Within HSE06-D3(BJ)//r2SCAN+rVV10, an inhibitor layer of (diethylamino)trimethylsilane (bound by SiMe3(NEt2) + H* → SiC3H9* + C4H11N) on amorphous HfO2 film surface with an areal OH density of 6.7/nm² (in-plane cell area 1.19 nm²) (remark: r2SCAN+rVV10 missed its lab check on layers' densities and losses; one patch of a glass that a learned potential made) is found to have a θ_sat, until sites run out or further molecules gain over 0.5 eV less than the first of 3.3 molecules per nm².
Within PBE0-D3(BJ)//ωB97X-D3(BJ), the gas-phase dissociative electron attachment e⁻ + WI2 → WI + I⁻ (remark: not checked against measurements) is found to have a thermodynamic threshold (T = 0 K) of 0.22 eV.